Calculations on a Li–Ge defect pair (Li(Ga)–Ge(Ga)) in α-gallium mononitride (charge 0, spin 1/2, about Cs symmetry, nucleus: Ga with 4 N at 1.94 to 1.96 Å, 4.36 Å from the atom with the most spin, mean of 2 alike) with r2SCAN on HSE06 geometries (remark: the isotropic part lacks core polarization; in a test radical the isotropic part was over 25% off the all-electron value) yield an isotropic hf interaction constant a of ⁶⁹Ga of -8.81 MHz and a Ga-69 dipolar hyperfine constant A_dip (A∥ = A_iso + 2A_dip) of 0.89 MHz.